DFT results

Compound  Space group  System  measured  Functional  Result
C2I4S2  #14  -  -  DFT (LDA)  theoretical lowest direct bandgap 1.264 eV
SnSrO3  #12  on the lattice of CaSnO3  unstrained SnSrO3 (orthorhombic, Pnma): optical gap = 3.88 eV (powder, UV-Vis reflectance)  hybrid DFT (HSE06)  theoretical Eg 4.10 eV